Simulation summary

Crystal; Space group; System; Method; Remark; Result
MgTi2C; R-3m, rhombohedral; -; HSE06; -; "electronic density of states near the Fermi level (within about 0.2 eV) 0.371 states/eV per atom; average electron speed at the Fermi level 3.759 10⁵ m/s"
half-Heusler ErPtBi; -; -; r2SCAN; doubtful: the differences between the cells may be largely numerical noise or rounding; "electronic density of states near the Fermi level (within about 0.2 eV) 2.413 states/eV per atom; average electron speed at the Fermi level 0.367 10⁵ m/s; spin polarisation of the electronic states near the Fermi level -96.58 %"
MgScIrNi; F-43m, cubic; -; mBEEF; -; "electronic density of states near the Fermi level (within about 0.2 eV) 0.380 states/eV per atom; average electron speed at the Fermi level 4.252 10⁵ m/s"
HfCoNiSi3; R3m, rhombohedral; at 8 GPa; r2SCAN-L; -; electronic density of states near the Fermi level (within about 0.2 eV) 0.327 states/eV per atom
Y2ZnIn; P4/mmm, tetragonal; +1.2% uniaxial strain along [001]; HSE06; -; "electronic density of states near the Fermi level (within about 0.2 eV) 0.526 states/eV per atom; average electron speed at the Fermi level 4.685 10⁵ m/s; strain energy 0.884 meV atom⁻¹; longitudinal stress in uniaxial tension (+) or compression (−) 0.852 GPa"
ScRhAu2; P4/mmm; -3% uniaxial strain along [110]; MS2; -; "electronic density of states near the Fermi level (within about 0.2 eV) 0.118 states/eV per atom; longitudinal stress in uniaxial tension (+) or compression (−) -7.286 GPa"
NbReS3Se; P3m1, trigonal; -; rVV10+SOC; -; "electronic density of states near the Fermi level (within about 0.2 eV) 0.770 states/eV per atom; highest spin moment of any atom 0.202 μ_B; largest orbital moment magnitude on any atom 0.083 μ_B"
ZnSe; Fm-3m; -; rMGGAC; -; "electronic density of states near the Fermi level (within about 0.2 eV) 0.205 states/eV per atom; average electron speed at the Fermi level 3.605 10⁵ m/s"
YPd2Al3; P6/mmm; -; HSEsol; -; electronic density of states near the Fermi level (within about 0.2 eV) 0.336 states/eV per atom
MgAgSe2O6; C2/m, monoclinic; +1.2% uniaxial strain along [100]; HSE06; -; "electronic density of states near the Fermi level (within about 0.2 eV) 0.163 states/eV per atom; strain energy 0.187 meV atom⁻¹; longitudinal stress in uniaxial tension (+) or compression (−) 0.348 GPa"
L21 YAg2In; -; -; HISS; -; "electronic density of states near the Fermi level (within about 0.2 eV) 0.262 states/eV per atom; average electron speed at the Fermi level 9.033 10⁵ m/s"
Co2RuSn; Fm-3m, cubic; -; r2SCAN; -; "electronic density of states near the Fermi level (within about 0.2 eV) 0.576 states/eV per atom; average electron speed at the Fermi level 4.783 10⁵ m/s; spin polarisation of the electronic states near the Fermi level -38.51 %; highest spin moment of any atom 1.755 μ_B"
PdNiCuIn; I-4m2, tetragonal; -; r2SCAN; -; "electronic density of states near the Fermi level (within about 0.2 eV) 0.308 states/eV per atom; average electron speed at the Fermi level 8.230 10⁵ m/s; orientationally averaged unscreened plasma frequency 6.431 eV; free-carrier plasma energy in the ab plane 5.533 eV; Drude ħω_p (c-axis component) 7.929 eV; direction-averaged ρλ 10.53 10⁻¹⁶ Ω m²"
FeIn; Pm-3m; -; PBEsol; -; "electronic density of states near the Fermi level (within about 0.2 eV) 1.263 states/eV per atom; average electron speed at the Fermi level 3.037 10⁵ m/s; spin polarisation of the electronic states near the Fermi level -68.47 %; highest spin moment of any atom 2.101 μ_B"
Ti2V2CN; Imm2; -; LDA; -; electronic density of states near the Fermi level (within about 0.2 eV) 0.513 states/eV per atom
Mo; Cccm, orthorhombic; -; HSE06; -; electronic density of states near the Fermi level (within about 0.2 eV) 0.810 states/eV per atom